At the HSE level, ZnCuAgGeTe4 (space group I-4) (remark: doubtful) shows a calculated Eg^dir of 0.360 eV.
According to HSE, AlIn2PAs2 (space group P3m1) (pressure: 1.5 GPa) has a volume of 25.0 Å³ per atom.
At the PET-OMat-S (machine-learned potential) level, CuHgBeSe3 (space group Imm2) shows a K0 of 59 GPa.
According to r²SCAN, ordered Zr0.5Ti0.5MnCo (space group P-4m2) (remark: doubtful: it includes the strain energy of another functional's geometry) has a ΔEf of -0.15 eV/atom.